Simulation summary

With rev-vdW-DF2, we obtain for Pb2SSe (P4/nmm) a lattice constant a of 4.289 Å and a lattice constant c of 12.15 Å.

Calculations on the (110) HfMoN2O2 surface (C2/m) (film thickness 7.5 Å) with HSE06@PBE (remark: doubtful: the cells may differ in a second way, such as a distortion that only some of them made, so their differences needn't come from the stated change) yield a calculated band gap of 3.21 eV.

With DFT-PBEsol, we obtain for zinc substituting for aluminum (site 1 of 2) in In2AlN2As (Pm) (1/4 substitution) a lattice constant a of 6.456 Å, a lattice constant b of 3.485 Å, a lattice constant c of 9.041 Å, a mean distance from the doped site to its 3 nearest neighbours of 2.171 Å and a change in volume per atom of 0.138 %.

Calculations on cadmium substituting for silver in AgSe (F-43m) (1/16 substitution) with DFT-PBE yield a lattice constant a of 5.979 Å, a mean distance from the doped site to its 4 nearest neighbours of 2.674 Å and a change in volume per atom of 0.759 %.

With DFT-PBE, we obtain for the (100) WCoSi surface (Pnma) (film thickness 9.0 Å) a density of states within about 0.2 eV of the Fermi level of 0.930 states/eV per atom.

Calculations on the (100) LaTeF surface (P4/nmm) (film thickness 4.3 Å) with hybrid DFT (HSE06) yield an ionization energy of 5.89 eV.

Calculations on the (100) Si3CGe2 surface (I-4m2) (slab thickness 3.7 Å, H-passivated) with DFT-PBEsol yield an ionization energy of 4.39 eV.

Calculations on the (001) Cu surface (film thickness 7.1 Å) with EAM (force field) yield a surface energy of 1.31 J/m2. As measured, Cu (Fm-3m) has a mean surface energy of 1.65 J/m² (solid-vapour).

Calculations on the (110) RbKBrI surface (P4/mmm) (film thickness 14.1 Å) with HSE03 yield an electron affinity of 1.61 eV.

With revPBE+D3(BJ), we obtain for K2CaC2O6 (R-3m) a calculated widest gap near the Fermi level of 4.605 eV and a calculated gap between filled and empty levels of 4.605 eV.

Calculations on a slab cut parallel to the (001) plane of CeTe (thickness ≈ 12 Å, P substituted for the outermost Te) with DFT-PBEsol yield a net magnetic moment of 0.50 μB/atom.

Calculations on TaMoAs2I2 (Cm) with PBE+D3(BJ) yield a volume of 22.5 Å³/atom.